Simulation summary

r2SCAN+rVV10 run on MFM capacitor at V = 0 (film: Pca21 HfO2 (111), both electrodes: Ru (0001)), 6 cation planes thick, hcp Ru strained to fit the film, abrupt single-domain model, polarization counted from cubic fluorite, with 1/2 O removed for each outermost cation at its top interface, polarized toward the top interface (remark: not checked against measurements) finished: out-of-plane polarization in the film's middle as a share of the bulk's = 93 %